DFT results

compound	case	functional	remark	bond length N-H [Å]	bond length N-Si [Å]	bond length N-Hf (to the adsorbate) [Å]
β-Si$_{3}$N$_{4}$(0001) surface with 6.0 NH$_{2}$ and 6.0 NH groups per nm²	surface N atom (bonded to H and Si, and to Hf of the adsorbate; level with the adsorbate-free surface's top heavy atom) beside the adsorbed product of the step N-H* + N-Hf(NH2)3* → (N)2Hf(NH2)2* + NH3 (earlier: HfCl4 binds at N-H and loses Cl as HCl, then NH3 replaces the grafted group's Cl with NH2, releasing HCl (three times)), coverage 0.67 per nm²	r²SCAN+rVV10	the product may have lower forms	1.02	1.73	2.08